First-principles data

V_O near the SiO$_{2}$/relaxed Si$_{0.5}$Ge$_{0.5}$(001) interface, 0.0 Å into the amorphous SiO2 from interface 1
functional: HISS
remark: one site in one model; one charge is only metastable; the same calculation in HSE06 missed its lab check
(0/-1) charge transition level above the VBM of Si$_{0.5}$Ge$_{0.5}$: 3.79 eV
(0/-2) charge transition level above the VBM of Si$_{0.5}$Ge$_{0.5}$: 2.68 eV
(-1/-2) charge transition level above the VBM of Si$_{0.5}$Ge$_{0.5}$: 1.56 eV